## HfZr4TiN6 in Cm, -3.6% biaxial strain in the (100) plane
MACE-MPA-0 (machine-learned potential) results
energy relative to the unstrained cell: 47.51 meV/atom
mean in-plane stress, positive in tension: -19.38 GPa

## tetragonal potassium acid fluoride (KHF2) in I4/mcm, +2.4% biaxial strain in (110), no Poisson relaxation
PBE results
calculated band gap: 7.42 eV

## trigonal Al1 In1 N3 Sc1 in P3m1
revPBE results
calculated band gap: 1.20 eV

## trigonal indium orthoarsenate (InAsO4) in P3121
PBE results
calculated smallest direct gap: 2.588 eV